Q: What does MS2 give for CrCo2Ge (Fm-3m) (-3% biaxial strain in the (110) plane)?
A: The volume is 11.0 Å³ per atom.

Task: estimate the SevenNet-0 (machine-learned potential) result for CoNiCu3 (Imm2).
Answer: volume 11.4 Å³ per atom

Q: What does DFT (r2SCAN) give for monoclinic aluminum orthoniobate (-0.8% strain applied along the [010] axis)?
A: The volume is 11.7 Å³ per atom.

Task: estimate the DFT (r2SCAN) result for SrCaAgMg (No. 6).
Answer: volume 32.7 Å³ per atom